| Compound | Symmetry | Case | Functional | Remark | Result |
|---|---|---|---|---|---|
| ZnHgTe2(100) surface | Pna2_1, orthorhombic | d_slab = 7.7 Å | r2SCAN+rVV10 | - | surface formation energy 0.29 J/m2 |
| Ru2PtNiAl4 | P4/mmm | - | r2SCAN | - | cell volume per atom 13.1 A^3/atom |
| Ta2Nb | I4/mmm | (100) surface, 6.6 Å film | HISS+SOC | doubtful: it includes the strain energy of another functional's geometry | surface formation energy 2.88 J/m2 |
| Hg3SSe2 | Cc, monoclinic | - | r2SCAN | - | separation of the closest pair of atoms 2.568 Å |
| In2AlSc2Y3N8 | P2/m, monoclinic | - | mBEEF | doubtful: the cell and its end members may not have kept one structure | mixing energy relative to Y3Sc3In2N8 and Y3Al3In2N8 in the P2/m structure 16.83 meV atom⁻¹ |
| MnAl3 | - | (100) film, about 9 Å thick, with In for the outermost Al | HISS | - | computed VBM–CBM gap 0.00 eV |
| TiSi3C4(010) surface | Cm, monoclinic | d_slab = 6.3 Å | r2SCAN+D3(BJ)-ATM | - | conduction band minimum below the vacuum level 3.58 eV |
| K3Cl2I | P-3m1 | (11-20) surface, 11.4 Å film | r2SCAN+D3(BJ) | - | valence band maximum below the vacuum level 5.46 eV |
| Al3AgAu4Ca2 | P-4m2, tetragonal | neutral vacant Au site (Va_Au) (site 1 of 3), 30-atom supercell, referenced to the pure elements | r2SCAN | - | defect formation enthalpy ΔH_f 1.25 eV |
| HfZrSi4C6 | Cm | - | MACE-MPA-0 (machine-learned potential) | - | cell volume per atom 12.0 A^3/atom |
| Ag2Mg5Ca(010) surface | Immm, orthorhombic | d_slab = 13.0 Å | HSE06 | - | work function 3.36 eV |
| TiPdSi | P-62m | (10-10) surface, 14.7 Å film | r2SCAN+SOC | - | surface formation energy 2.17 J/m2 |
| In2AuNiPd(11-20) surface | P3m1, trigonal | d_slab = 4.3 Å | r2SCAN | - | surface formation energy 1.01 J/m2 |
| Fe6PtPdNi2 | P4mm | (110) surface, 7.5 Å film | BEEF-vdW | - | magnetic moment 1.92 μB/atom |
| Al3GaIn2Sb6 | P1, triclinic | Pb dopant on an Al site (Pb_Al) (site 1 of 2), 1 of 9 replaced | HSE06 | - | computed widest gap in the density of states around E_F 0.723 eV; computed energy of the lowest unoccupied state relative to the highest occupied state 0.000 eV |
| Ru2LaSi2N | I4/mmm, tetragonal | - | r2SCAN+SOC | doubtful: it includes the strain energy of another functional's geometry | formation enthalpy -1.03 eV/atom |
| LuY3S3O4 | Amm2, orthorhombic | - | r2SCAN | - | computed VBM–CBM gap 2.44 eV |
| Ni6BSi2 | P31m | Ga substituting for Si, 1 in 6 | HSE06 | - | substitution energy 0.88 eV |
| AsSeCl | P3m1 | sheet, 3 layers | r2SCAN+D3(BJ) | - | cleaving energy 0.43 J/m2 |
| BiCuTlCl6 | C2, monoclinic | - | r2SCAN | - | cell parameter a 7.013 Å; b-axis length 11.39 Å; c-axis length 6.918 Å |
| L12 TaRh3 | Pm-3m | Ag substituting for Ta, 1 in 8 | r2SCAN+SOC | - | electronic density of states near the Fermi level (within about 0.4 eV) 0.697 states/eV per atom |
| Hf2N2Se(010) surface | Immm, orthorhombic | d_slab = 12.3 Å | PBEsol | - | surface formation energy 1.03 J/m2 |
| Sr3Ga2GeSi | C2 | - | LDA | - | electronic density of states near the Fermi level (within about 0.4 eV) 0.314 states/eV per atom |
| InCu3 | I4/mmm, tetragonal | Pd dopant on a Cu site (Pd_Cu) (site 2 of 2), 1 of 24 replaced | HSE06 | - | electronic density of states near the Fermi level (within about 0.4 eV) 0.227 states/eV per atom |
| MoTiZr3C5 | Cm, monoclinic | neutral B in an interstitial position (B_i), cell size N_atoms = 30 | PBEsol | - | maximum change in position of a host atom 0.253 Å |
| NiCuAl2 | P4/mmm | - | r2SCAN | - | cell parameter a 2.903 Å; c-axis length 5.822 Å; density ρ 5.965 g/cc; average nearest-neighbor distance 2.498 Å; separation of the closest pair of atoms 2.479 Å |
| Y6ScInN8 | P2/m | - | PBEsol | - | computed widest gap in the density of states around E_F 0.406 eV; computed energy of the lowest unoccupied state relative to the highest occupied state 0.406 eV |
| InGaAlSb3 | P3m1 | - | LDA | doubtful: it includes the strain energy of another functional's geometry | formation enthalpy -0.13 eV/atom |
| Hg2AgBSe4(100) surface | I-4, tetragonal | d_slab = 8.6 Å | HSE06 | - | valence band maximum below the vacuum level 5.39 eV |
| Ni3Ta(0001) surface | R-3m, rhombohedral | d_slab = 6.4 Å | HISS | - | computed VBM–CBM gap 0.00 eV |
| Pd8Si2P | C2/m | - | PBEsol | - | computed VBM–CBM gap 0.00 eV |
| Ag2V3SbS6 | P-62m, hexagonal | neutral vacant vanadium site (Va_V), cell size N_atoms = 36 | r2SCAN | - | average outward breathing displacement of the defect's nearest neighbours 0.029 Å; maximum change in position of a host atom 0.260 Å |